Simulation summary

| formula | space group | method | remark | highest phonon wavenumber at q = 0 (without LO–TO splitting) [cm⁻¹] |
|---|---|---|---|---|
| AgAuAl2Se4 | I-4 | PET-OMat-S (machine-learned potential) | without LO-TO splitting | 337 |